NiCrSe2 (space group P2_1/c) / r²SCAN+rVV10 / mean Bader atomic volume of nickel: 11.9 Å^3 / mean Bader atomic volume of chromium: 10.9 Å^3 / mean Bader atomic volume of selenium: 26.5 Å^3
Mg2Cu4Al3 (space group Cmce) / r2SCAN meta-GGA / mean Bader atomic volume of magnesium: 6.3 Å^3 / mean Bader atomic volume of copper: 22.2 Å^3 / mean Bader atomic volume of aluminum: 11.3 Å^3
Y5Si2Te2 (space group Cmce) / r²SCAN+rVV10 / mean Bader atomic volume of yttrium: 17.4 Å^3 / mean Bader atomic volume of silicon: 31.3 Å^3 / mean Bader atomic volume of tellurium: 40.2 Å^3
Zr4MnCu (space group P4/mcc) / r2SCAN meta-GGA / mean Bader atomic volume of zirconium: 19.4 Å^3 / mean Bader atomic volume of manganese: 20.1 Å^3 / mean Bader atomic volume of copper: 19.2 Å^3
YAuGa (space group P-6m2) / r2SCAN meta-GGA / mean Bader atomic volume of yttrium: 15.4 Å^3 / mean Bader atomic volume of gold: 27.4 Å^3 / mean Bader atomic volume of gallium: 19.4 Å^3
C14H20Cl2N4O4 (space group P-1) / r²SCAN+rVV10 / mean Bader atomic volume of carbon: 9.1 Å^3 / mean Bader atomic volume of hydrogen: 5.8 Å^3 / mean Bader atomic volume of oxygen: 16.8 Å^3 / mean Bader atomic volume of nitrogen: 12.6 Å^3 / mean Bader atomic volume of chlorine: 27.9 Å^3
V5W2Mo4 (space group C2/m) / r2SCAN meta-GGA / mean Bader atomic volume of vanadium: 11.6 Å^3 / mean Bader atomic volume of tungsten: 17.4 Å^3 / mean Bader atomic volume of molybdenum: 16.8 Å^3
MgPd5Au6 (space group Cmmm) / r2SCAN meta-GGA / mean Bader atomic volume of magnesium: 5.4 Å^3 / mean Bader atomic volume of palladium: 15.8 Å^3 / mean Bader atomic volume of gold: 18.5 Å^3
CaAu2Si2 (space group P4/nmm) / r2SCAN meta-GGA / mean Bader atomic volume of calcium: 13.7 Å^3 / mean Bader atomic volume of gold: 24.8 Å^3 / mean Bader atomic volume of silicon: 15.8 Å^3
PdSnSb (space group F-43m) / r2SCAN meta-GGA / mean Bader atomic volume of palladium: 20.2 Å^3 / mean Bader atomic volume of tin: 23.2 Å^3 / mean Bader atomic volume of antimony: 26.7 Å^3
BaYCo4O7 (Y-114) (space group Cmc2_1) / r²SCAN+U / mean Bader atomic volume of barium: 24.9 Å^3 / mean Bader atomic volume of yttrium: 12.4 Å^3 / mean Bader atomic volume of cobalt: 10.6 Å^3 / mean Bader atomic volume of oxygen: 14.1 Å^3
C9H12N4O4S (space group P-1) / r²SCAN+rVV10 / mean Bader atomic volume of carbon: 7.8 Å^3 / mean Bader atomic volume of hydrogen: 5.5 Å^3 / mean Bader atomic volume of oxygen: 15.3 Å^3 / mean Bader atomic volume of nitrogen: 13.8 Å^3 / mean Bader atomic volume of sulfur: 29.5 Å^3